DFT results

[DD-PBE0 on HSE06 geometries] alpha-GaN, In_{Ga}-Zn_{Ga} pair, charge 0, spin 1/2, about Cs symmetry, nucleus: In with 4 N at 2.10 to 2.12 Å, part of the defect, 5.0 Å from the atom with the most spin (remark: the isotropic part lacks core polarization): ¹¹⁵In isotropic hyperfine constant = -97.3 MHz, axial hyperfine parameter b for indium-115 (with A∥ = a + 2b) = 9.14 MHz
[rev-vdW-DF2] atomic W adsorbed on Si-terminated tetragonal WSi2(112) precovered with 4.8 CH per nm², 1.24 nm² cell (remark: this method missed its lab check on clean surfaces; the layer rearranges into a higher form than its reference, and a lower one may exist): formation energy relative to W(s) = 1.15 eV, shift in adsorption energy vs. the clean surface (positive if weaker) = -0.30 eV
[r2SCAN + T-matrix and Boltzmann transport] zinc-blende AlAs (space group F-43m, No. 216), B_{As}, charge state 0, 2 unpaired spins, defect concentration 1e20 cm⁻³ (remark: this method missed its lab check; leaves out scattering by the defect's spin or reorientation; rough, as its electronic state depends on the k-points; sensitive to a small gap between the defect's levels): LTC at 300 K with a 20 nm boundary MFP = 6.09 W/(m·K), LTC at 300 K with a 100 nm boundary MFP = 11.0 W/(m·K), LTC at 300 K with a 1000 nm boundary MFP = 15.7 W/(m·K)
[HISS] wurtzite AlN, B_{Al}-V_{N} pair, total spin moment of 1 μB in the -2 charge state and 0 μB in the -3 charge state, with a metastable structure in the -2 charge state (remark: it has rearranged away from the named sites; one charge is never the lowest (negative U); the same atoms are lower as another defect; such values missed their lab check): reorganization energy in charge state -2, from the optimized geometry of charge state -3 = 0.99 eV, S (q = -2, from the q = -3 geometry) = 20, ħΩ (charge -2, -2/-3 configuration coordinate) = 44 meV, reorganization energy in charge state -3, from the optimized geometry of charge state -2 = 0.99 eV, S (q = -3, from the q = -2 geometry) = 19, ħΩ (charge -3, -2/-3 configuration coordinate) = 47 meV
[optB88-vdW//rev-vdW-DF2] Br adatom on Si-terminated NbSi2(10-12) at an Br precoverage of 6.5 nm⁻², periodic surface cell of 1.53 square nanometres (remark: the same calculation in rev-vdW-DF2 missed its lab check on clean surfaces; the surface itself rearranges): adsorbate binding energy (negative = attractive) = -2.45 eV, shift in adsorption energy vs. the clean surface (positive if weaker) = 0.77 eV
[r2SCAN-D4/SMD//B3LYP-D4] Si–N scission by H3PO4(aq) at SiF2-NH in cyclo-SiF2NH(SiH2NH)3 (Si3N4 cluster model), extra explicit H2O: 3, etchant: 1 M, path: second alternative to the lowest found, mechanism: associative (remark: this method missed its lab check; ωB97M-V's Si-N barriers are far below those from measured etch rates): Gibbs free energy barrier at 25 °C (largest rise from the reactants or any preceding minimum) = 49.2 kJ mol⁻¹
[r2SCAN+rVV10] non-crystalline SiO2 carrying 4.1 OH per nm² of surface, Ru atom (bonded to 3 O of the surface) of the adsorbed product of the step O-H* + O-Ru(EtCp)* → (O)2Ru* + EtCpH (earlier: Ru(EtCp)(dmpd) binds at O-H and loses dmpd as Hdmpd; dmpd = 2,4-dimethylpentadienyl), adsorbed at an areal density of 0.69/nm² (remark: one small patch, and a learned potential made the glass; the surface is metastable, as it has a lower form; the product may have lower forms): shortest adsorbate–surface Ru–O distance = 1.93 angstrom, maximum Ru–O bond distance to the substrate = 2.43 angstrom, height above the topmost non-hydrogen atom of the adsorbate-free surface = -0.6 angstrom
[B3LYP-D4/C-PCM] third transition state in the aqueous cleavage of the Si-B bond of Si(OH)3-BH3⁻ (a cluster model of boron-doped silicon) by F⁻, 3 further explicit waters, etchant at 1 mol/L, dissociative path; at this point: Si-F forms (remark: continuum solvation is poor at so high a charge): Si–B(leaving group) distance = 2.780 angstrom, imag. freq. (abs. value) = 173 cm-1, r(Si–F, forming) = 2.389 angstrom, angle between the incoming and leaving groups at the reaction center = 154 degrees
[DFT-PBEsol] single Al adatom at a densely packed step edge of Au(100) (remark: the same calculation in r2SCAN+rVV10 missed its lab check on barriers): activation energy for adatom hopping on the upper terrace = 1.009 eV, activation energy for adatom hopping along the foot of the step = 0.679 eV, step-descent barrier by hopping, from the upper step edge = 1.068 eV, Ehrlich–Schwoebel barrier for hopping (step-descent saddle energy minus terrace saddle energy) = 0.119 eV, exchange barrier for interlayer transport down the step, measured from the upper-edge site = 0.364 eV, Ehrlich–Schwoebel barrier for exchange (step-descent saddle energy minus terrace saddle energy) = -0.585 eV
[RPBE//rev-vdW-DF2] SiH3I adsorbed on Sc/Si-terminated ScSi(010) (axes c < a < b) (remark: the same calculation in rev-vdW-DF2 missed its lab check; a pose with a barely broken bond is lower; some starts fell apart, so it may be short-lived): adsorbate binding energy (negative = attractive) = -1.01 eV, energy of formation from SiH4(g), HI(g) and H2(g) = -1.62 eV
[RPBE + harmonic transition-state theory on rescaled r2SCAN geometries and vibrations] TiAlN2 (space group I4_1/amd, No. 141), S interstitial migration, S on the N site with that N atom displaced, fastest direction, in the (001) plane, 1 bar S2, dilute limit, no compound formation (remark: not checked against measurements; the small cell strains the interstitial, raising its energy; the small cell strains the saddle, raising its energy; one saddle of the network is mostly a move of host atoms, with an assumed prefactor; a lower path may have been missed): log₁₀ of the permeability Φ (atoms m⁻¹ s⁻¹) at 100 °C = -98.9, log₁₀ of the permeability Φ (atoms m⁻¹ s⁻¹) at 400 °C = -47.3, log₁₀ of the permeability Φ (atoms m⁻¹ s⁻¹) at 800 °C = -23.2
[B3LYP-D4/C-PCM] aqueous-phase Si–Si bond scission by water (aided by NH3) in the SiH(SiH3)(OH)-SiH3 cluster model of Si, associative pathway, 3 additional explicit waters, etchant concentration 1 mol/L (remark: this method missed its lab check): Gibbs free energy increase at 25 °C between the two points that define the ωB97M-V barrier = 66.0 kJ mol⁻¹
[PBE0-D3(BJ)//ωB97X-D3(BJ)] gas-phase dissociative ionization e⁻ + AsH(NEt2)2 → As(NEt2)2⁺ + H + 2 e⁻ (remark: not checked against measurements): thermochemical threshold at 0 K = 8.36 eV
[r2SCAN+rVV10//rev-vdW-DF2] elementary step Si2H6_ad → 2 SiH3_ad on Mo(321) with a Br precoverage of 6.3 × 10¹⁴ atoms/cm², periodic surface cell of 1.11 square nanometres (remark: not checked against measurements; an adsorbed state may be short-lived; it may split as it lands; the layer rearranges into a higher form than its reference, and a lower one may exist): ΔE of reaction with adsorbates at infinite separation = -2.38 eV
[LAK ΔSCF on r2SCAN geometries] amorphous In-Ga-Zn oxide (In:Ga:Zn = 4:1:1), O atom (neighbours In at 2.04 Å (which has 6 O), In at 2.07 Å (5 O), In at 2.18 Å (6 O)), defect-free, quenched sample 6 (remark: not checked against measurements; a learned potential made the glass): ΔBE(O 1s) relative to the O mean in the defect-free film = -0.30 eV
[RPBE on rescaled r2SCAN geometries] Hf (space group P6_3/mmc, No. 194), C bound to a monovacancy, vacancies in thermal equilibrium, CH4 and H2 partial pressures of 1 bar each, neglecting compound formation (remark: not checked against measurements; a site further from the vacancy may bind it more): log₁₀ c_eq (dissolved C atoms per host atom, T = 100 °C) = -14.2, log₁₀ c_eq (dissolved C atoms per host atom, T = 400 °C) = -5.2
[DD-PBE0] vacant O site in amorphous In–La oxide (In:La = 5:1), site-averaged value (remark: a learned potential made the glass; not checked against measurements; only 4 of 12 sites gave a value; in r2SCAN it would probably ionise first at most sites; a larger cell would probably lower r2SCAN's barrier at most sites): lowest single-step vacancy migration energy, charge state 0 = 1.67 eV
[PBEsol on HSE06 geometries] hafnon (HfSiO4), P_{Si}-V_{Si} pair, charge state 0, total spin 1/2, approximate point group C1: total spin population on the Hf atoms = 0.01 electrons, total spin population on the O atoms = 0.99 electrons, total spin population on the P atoms = 0.00 electrons, total spin population on the Si atoms = 0.00 electrons
[DFT-PBEsol] amorphous InGaZnO4 with 6.9 OH per nm², band of the O-H stretch of hydrogen-bonded OH bonded to Ga and In (one mode per cell) at the reacting site before the step O-H* + WF6 → O-WF5* + HF, 1.2 nm² cell (remark: not checked against measurements; one small patch, and a learned potential made the glass; rough, from few k-points): infrared intensity per cell, sum of the two in-plane polarizations = 2200 km/mol
[r2SCAN-D4//ωB97X-D3(BJ)] gaseous MgH(NEt2), name: (diethylamido)hydridomagnesium (remark: not checked against measurements): IE_v = 7.20 eV, adiabatic ionization potential = 6.94 eV
[HSE06 ΔSCF] Al2O3/Al0.25Ga0.75N(0001) stack, O atom (bonded to 3 Al at 1.74 to 1.90 Å; 2.2 Å from the defect's centre; 3.0 Å into the amorphous Al2O3 from the interface at the Ga face (0001) of Al0.25Ga0.75N) at an O vacancy (charge 0; 3.6 Å into the amorphous Al2O3 from the interface at the Ga face (0001) of Al0.25Ga0.75N) in a stack (remark: atoms' shifts narrowly missed their lab check; one small model of the interface; the glass has partly ordered): O 1s core-level shift relative to the same atom in the defect-free structure = 0.10 eV
[ωB97X-D3(BJ)] the reactant complex of the gas-phase oxidative addition RhCl(PF3) + HF → RhHClF(PF3), triplet: d(F–H) for the bond broken by the reaction = 0.96 angstrom, fluorine-hydrogen bond order from Mayer analysis for the bond that the reaction breaks = 0.85, Rh–F distance (bond formed in the reaction) = 2.57 angstrom, Rh-F Mayer bond order (bond formed by the reaction) = 0.15, Rh–H distance (bond formed in the reaction) = 2.52 angstrom, Rh-H Mayer bond order (bond formed by the reaction) = 0.00
[r2SCAN+rVV10] β-Si3N4(0001) (NH2: 6.0 nm⁻², NH: 6.0 nm⁻²), gain peak (mostly the bend of NH bonded to two Si; the higher in wavenumber of 2 such) in the infrared difference spectrum (after less before, reacting groups only, field normal to the surface, 20 cm-1 line width) of the step N-H* + SiCl4 → N-SiCl3* + HCl, slab model with a cell area of 1.5 nm² (remark: not checked against measurements; the product may have lower forms): IR band strength gained per cell, quoted for a single line with the same peak height = 120 km/mol
[HSE06-D3(BJ)//r2SCAN+rVV10] hydroxylated (-111) surface of monoclinic ZrO2, bearing 4.5 bridging OH groups per square nanometre, reaction O-H* + SiH2(NEt2)2 → O-SiH2(NEt2)* + HNEt2 (first ligand exchange), 1.33 nm² simulation cell (remark: r2SCAN+rVV10 missed its lab check on barriers; a higher saddle may lie on the way; the path ends above the lowest product, and the step's own rise may be far lower): overall energy barrier including desorption (largest rise from any state to a later one) = 1.50 eV